Formula & Symmetry & Case & Method & Remark & Result \\
\hline
alpha-quartz silica & P3₂21 & F_O-Al_Si pair, ground-state structure at each charge state q & DFT (r2SCAN) & the pair may not be bound; not checked against measurements & lowest eigenvalue of the elastic dipole tensor in charge state -2, with the Fermi level at the VBM (positive for lattice expansion) -2.2 eV; intermediate principal value of the elastic dipole tensor (positive = expansive) for charge state -2, Fermi level at the VBM 3.5 eV; most positive principal value of the elastic dipole tensor for charge state -2, Fermi level pinned at the VBM (positive for an expansive defect) 5.9 eV \\
a 4-atom Mn cluster on bare wurtzite ZnO(10-10) & - & lowest form found, unreacted with the surface & HSE06+D3(BJ)//r²SCAN+rVV10 & the same calculation in r2SCAN+rVV10 missed its lab check; rests on an intact structure that is metastable against reacting with the surface; the program warned about an electronic state & average binding energy per atom of the supported cluster, free-atom reference (positive = bound) 2.16 eV; energy cost of dividing into two surface-bound clusters with 2 and 2 atoms 0.15 eV \\
a-InGaO (In:Ga = 2:1) & - & H atom (neighbours Ga at 1.54 Å (which has 4 O); nearest O at 2.59 and 2.59 Å; H at 2.26 Å) at an O vacancy holding two H (charge 0; as two H on metals; the missing O was bonded to 1 In and 2 Ga; nearest metals Ga at 1.9 Å, Ga at 2.0 Å, In at 2.5 Å, In at 3.1 Å and In at 3.3 Å) & HSE06 on r²SCAN geometries & such values missed their lab check, which had only other elements; a learned potential made the glass & C_Q(²H) 0.077 MHz; quadrupolar asymmetry parameter η_Q 0.06 \\
the reaction (CH3)2NNH2* → CH3N(CH2)NH2* + H* on Mo(110) precovered with 10.7 O per nm² & - & 1.12 nm² cell & RPBE//rev-vdW-DF2 & the layer has a lower arrangement that the search missed; the barrier may be too high, as the path starts above the reactants' lowest state; the layer rearranges into a higher form than its reference, and a lower one may exist & change in transition-state energy from the clean surface, with both energies relative to the gas 1.35 eV \\
elementary step N₂H₄* → NH₂NH* + H* on CO-covered Rh(111) with 9.9 preadsorbed CO per nm² & - & periodic surface cell of 1.01 square nanometres & optB88-vdW//rev-vdW-DF2 & not checked against measurements & Δ_rE for separately adsorbed species 0.26 eV \\
zinc-blende GaAs & F-43m & Sn on As's site, charge +1, 2 unpaired electrons & DFT (r2SCAN) & rough, as its electronic state depends on the k-points & off-center displacement of Sn 0.02 Å \\
monoclinic zirconia & - & Nb_Zr center, charge -1, spin 1, about C1 symmetry, nucleus: Nb with 7 O at 2.11 to 2.28 Å, part of the defect and with the most spin & hybrid DFT (HSE06) & transition-metal guests' couplings missed their lab check; much of the isotropic part may be the PAW potential's error; the PAW potential put a test molecule's isotropic part far off; the orbital term is left out, and may be large & isotropic part of the ⁹³Nb hyperfine tensor -252 MHz \\
monoclinic hafnium oxide & - & W_Hf-C_O pair, charge -2, spin 1, on the O site with 4 Hf at a mean 2.20 Å, about C1 symmetry, nucleus: W with 1 C at 2.04 Å and 6 O at 2.07 to 2.23 Å, part of the defect and with the most spin & r²SCAN on HSE06 geometries & transition-metal guests' couplings missed their lab check; the orbital term is left out, and may be large; the isotropic part lacks core polarization; in a test radical the isotropic part was over 25% off the all-electron value & anisotropic ¹⁸³W hyperfine coupling constant b (A∥ = a + 2b) -7.63 MHz \\
Al-site Ge at the [1-10] symmetric tilt Σ3 (111) grain boundary in CsCl-type NiAl & - & 1 solute atom per 0.57 nm² & DFT (r2SCAN) & not checked against measurements; the fracture surfaces are metastable & Rice-Wang change in work of separation per solute atom, solute left in its as-cleaved position (negative if embrittling) -0.84 eV; areal change in separation energy caused by the solute, with no solute rearrangement to other sites on the fracture surface -0.24 J m-2; surface segregation energy from a substitutional site in bulk NiAl, solute left at its as-cleaved site (negative if bound) -1.16 eV \\
TaN (tantalum nitride) & P-62m & Ga_N center, rich limits from the elemental reference phases or the onset of spontaneous vacancy formation, neglecting secondary compound phases & RPBE on r²SCAN geometries & not checked against measurements; may not be converged with the cell's size & solution energy of Ga under Ta-rich conditions, relative to bulk Ga 5.12 eV; solution energy of Ga under N-rich conditions, relative to bulk Ga 7.09 eV \\
amorphous indium gallium zinc oxide with an atomic ratio of In:Ga:Zn = 1:4:1 & - & O atom (bonded to 3 Ga; 3.25 Å from the defect) at an O vacancy with one H 2.0 Å away (charge -1; as H on metal; the missing O was bonded to 1 In and 2 Ga; the metals nearest to the vacant site are Ga at 1.5 Å, In at 1.6 Å, Ga at 2.3 Å, Ga at 3.3 Å and Zn at 3.6 Å) & DFT (r2SCAN) & such values missed their lab check; a learned potential made the glass; metals trap two of the electrons, and in HSE06 such forms are almost never as stable as charge +1 & ¹⁷O quadrupolar coupling constant C_Q 4.26 MHz; quadrupolar asymmetry parameter η_Q 0.61 \\
Si(100)-(2×1), with one H on each dimer atom, after adding 2.5 HCl per nm² & - & one impact of a neutral 25 eV Ar atom, normal incidence, impact line 0.89 Å from a H atom 0.8 Å below the top and 0.40 Å from a Si atom 2.1 Å below the top, slab at 0 K & RPBE molecular dynamics & not checked against measurements; one trajectory, not a mean & maximum depth d_max of Ar below the topmost host atom (negative above it) 1.86 Å; largest energy transferred to a single slab atom 11.13 eV \\
GaN(0001), with three Cl for every four top Ga atoms & - & ligand transfer Cl* + Hhfac → hfac* + HCl, which hands hfac to a top Ga atom (originally bonded to 3 N and 2 Cl), 1.05 nm² cell & r²SCAN+rVV10 & not checked against measurements; includes a rearrangement after desorption; other bonds change too; the polar slab has an unscreened field & E_des of the gaseous product 0.05 eV \\
α-Al2O3 & R-3c & Y on Al's site next to interstitial H, charge +1, atom: Al with 6 O at 1.78 to 2.19 Å, 2.1 Å from the defect & PBEsol ΔSCF on r²SCAN geometries & such values missed their lab check, which had only other elements & ΔBE(Al 2p) vs. defect-free bulk 0.57 eV \\
Ir(111), with a quarter layer of O in fcc hollows (2×2) & - & surface Ir atom (bonded to 9 Ir, and to F of the adsorbate; 1.3 Å below the adsorbate-free surface's top heavy atom) beside intact adsorbed CF3, coverage 0.98 per nm² & PBEsol ΔSCF on r²SCAN+rVV10 geometries & its lab check passed, but had no case like this; a bond of the surface opens & Ir 4f7/2 core-level binding energy (CLBE, Fermi-level reference, aligned to one measured peak) 60.33 eV; Ir 4f7/2 chemical shift referenced to the substrate's own Ir 4f7/2 line -0.48 eV \\
amorphous indium gallium zinc oxide with an atomic ratio of In:Ga:Zn = 3:2:1 & - & O atom (neighbours Zn at 2.00 Å (which has 4 O), In at 2.08 Å (5 O), In at 2.23 Å (6 O), In at 2.27 Å (6 O)), quenched structure 7, no defects, broadening of 1 eV, energy axis shifted so the ZnO peak matches experiment & r²SCAN with half a core hole & not checked against measurements; a learned potential made the glass & O K-edge XANES peak height (absolute cross section, peak 1 of 4) 1.24 Mb; absolute height of the 2nd of 4 peaks in the oxygen K-edge absorption spectrum 0.82 Mb; O K-edge NEXAFS cross section at the 3rd of 4 maxima 0.84 Mb; O K-edge NEXAFS peak height (absolute cross section, 4th of 4 peaks) 0.53 Mb \\